Calculated properties

zinc-blende ZnS (F-43m), substitutional sodium impurity at the zinc site neighboring a substitutional aluminum impurity at the zinc site, defect charge 0, Cs point symmetry by DFT (r2SCAN) (remark: the defect has a further local mode, which wasn't calculated) → average distance between the defect Al and its 4 neighbouring S atoms in a supercell of 64 lattice sites sampled at a single k-point 2.266 Å, total spin magnetic moment 0 Bohr magnetons